Calculated properties

The (0001) facet of TiAl (titanium aluminide) in R-3m, rhombohedral (9.1 Å film) was studied in r²SCAN, where its mean nearest-neighbor separation equals 2.825 Å, its slab thickness between the outermost nuclei equals 6.853 Å and its shortest interatomic distance equals 2.788 Å.
A (100) film of RhPd4Ni4 (about 8 Å thick (on the ordered crystal's own axes), with Pt for the outermost Ni) was studied in GGA-PBEsol, where its mean nearest-neighbor separation equals 2.584 Å, its thickness t measured between outermost atomic centres equals 6.827 Å and its nearest-neighbor distance between a substituted site and the rest of the film equals 2.583 Å.